First-principles data

r2SCAN on r2SCAN+rVV10 geometries run on a-Ga₂O₃, one triplet O2 molecule (remark: not checked against measurements; a learned potential made the glass; the search can miss sites where the gas takes an electron or reacts) finished: E_sol (most stable site, vs. free gas, < 0 if bound, median of 5 cells) = 0.92 eV
rev-vdW-DF2 on r2SCAN+rVV10 geometries run on a-CaMgSi₂O₆, one He atom (remark: not checked against measurements; a learned potential made the glass) finished: E_sol (most stable site, vs. free gas, < 0 if bound, median of 5 cells) = 0.07 eV
r2SCAN on r2SCAN+rVV10 geometries run on a-InGaZnO₄, one Kr atom (remark: not checked against measurements; a learned potential made the glass; in some cells the energy may include a settling of the glass) finished: E_sol (most stable site, vs. free gas, < 0 if bound, median of 5 cells) = 2.10 eV
r2SCAN+rVV10 run on a-TiSi₂O₆, one CO molecule (remark: not checked against measurements; a learned potential made the glass; in some cells counted from a lower form of the glass) finished: E_sol (most stable site, vs. free gas, < 0 if bound, median of 5 cells) = -0.41 eV, solution energy E_sol including ZPE at the lowest-energy site (vs. the free gas, negative = bound, median of 5 cells) = -0.35 eV
r2SCAN on r2SCAN+rVV10 geometries run on a-Hf₂Si₂O₅N₂, one H2O molecule (remark: not checked against measurements; a learned potential made the glass; for the intact gas, which may also react with the glass) finished: E_sol (most stable site, vs. free gas, < 0 if bound, median of 5 cells) = -1.07 eV
r2SCAN on r2SCAN+rVV10 geometries run on a-As₂Se₃, one Ar atom (remark: not checked against measurements; a learned potential made the glass) finished: E_sol (most stable site, vs. free gas, < 0 if bound, median of 5 cells) = 0.17 eV
rev-vdW-DF2 on r2SCAN+rVV10 geometries run on borosilicate glass with four B to 15 Si (modelled as Si30B8O72), one NH3 molecule (remark: not checked against measurements; the glass is a bond-switching model) finished: E_sol (most stable site, vs. free gas, < 0 if bound, median of 5 cells) = -1.02 eV
r2SCAN on r2SCAN+rVV10 geometries run on amorphous WO3, one Ar atom (remark: not checked against measurements; a learned potential made the glass; its cells are open ones, with large voids; in some cells counted from a lower form of the glass) finished: E_sol (most stable site, vs. free gas, < 0 if bound, median of 3 cells) = -0.08 eV
r2SCAN on r2SCAN+rVV10 geometries run on a-Al₂SiO₅, one Ne atom (remark: not checked against measurements; a learned potential made the glass; in some cells counted from a lower form of the glass) finished: E_sol (most stable site, vs. free gas, < 0 if bound, median of 5 cells) = 0.06 eV
r2SCAN+rVV10 run on a-Ta₂O₅, one triplet O2 molecule (remark: not checked against measurements; a learned potential made the glass; the search can miss sites where the gas takes an electron or reacts) finished: E_sol (most stable site, vs. free gas, < 0 if bound, median of 5 cells) = -0.07 eV, solution energy E_sol including ZPE at the lowest-energy site (vs. the free gas, negative = bound, median of 5 cells) = -0.02 eV